ZnPd<sub>9</sub>Sb<sub>2</sub>(113) surface (P4/mmm) by r2SCAN meta-GGA → vacuum work function 4.74 eV
GaNi<sub>2</sub>(11-22) surface (P6<sub>3</sub>/mmc), no spin by r2SCAN meta-GGA → vacuum work function 4.60 eV
MgNiIr (Imma), (211) surface by r2SCAN+rVV10 → vacuum work function 4.38 eV
Y3Cu11 (Immm), (123) surface by r2SCAN meta-GGA → vacuum work function 3.75 eV
Ni<sub>2</sub>Zr<sub>6</sub>N(10-1) surface (C2/m), no spin by DFT (PBEsol) → vacuum work function 3.76 eV
IrSi64 (R-3m), (01-12) surface by r2SCAN meta-GGA → vacuum work function 4.84 eV
Al<sub>9</sub>Ni<sub>2</sub>Ca<sub>3</sub>(011) surface (Immm), no spin by r2SCAN+rVV10 → vacuum work function 4.01 eV
NbSi (Pnma), (110) surface by r2SCAN meta-GGA → vacuum work function 4.11 eV